formula, space group, system, functional, result
ZnSe, -, substitutional chlorine impurity at the selenium site, DD-RSH-CAM, "d_NN(Cl–Zn) at q = +1 2.55 Å; distance of the Cl atom from the lattice site, charge +1 0.03 Å"
ZnTe, F-43m, interstitial Cl, DD-RSH-CAM, d_NN(Cl–Zn) at q = +1 2.30 Å; d_NN(Cl–Zn) at q = -1 2.50 Å